{"formula": "PdK2S2", "sg": "Immm, #71", "xc": "GGA-PBEsol", "volume [Å³/atom]": 23.4}
{"formula": "K2RbH2F", "sg": "I4/mmm, #139", "case": "+1.5% biaxial (001) strain at constant perpendicular cell length", "xc": "M08-SO", "computed smallest direct gap [eV]": 6.728}
{"formula": "NdTeF", "sg": "Cmme, #67", "xc": "N12", "remark": "doubtful: it includes the strain energy of another functional's geometry", "ΔHf [eV per atom]": -2.59}
{"formula": "Zr3Si3N8", "sg": "R-3m, #166", "xc": "LDA", "remark": "doubtful: it includes the strain energy of another functional's geometry", "energy relative to the composition-weighted average of Si3N4 and Zr3N4 in their Fd-3m forms [meV per atom]": 290.8}
{"formula": "NiPd2Sn", "sg": "P4/mmm", "xc": "PET-OMAD-S (machine-learned potential)", "speed of sound (shear waves, polycrystal) [km s⁻¹]": 2.446, "Debye temperature (elastic) [K]": 333.5}
{"formula": "AgCd2AlTe4", "sg": "I-42m", "xc": "HSE", "computed energy gap [eV]": 1.77}
{"formula": "MgZnCdO3", "sg": "P1", "xc": "r²SCAN", "lowest zone-centre optic mode frequency (negative when imaginary) [cm-1]": 70.57, "ε∞ (isotropic average)": 4.113, "zero-frequency electronic refractive index (directional average)": 2.028}
{"formula": "InCd2Co4Mn", "sg": "Pmmm, #47", "xc": "r²SCAN", "remark": "doubtful", "ΔHf [eV per atom]": 0.23}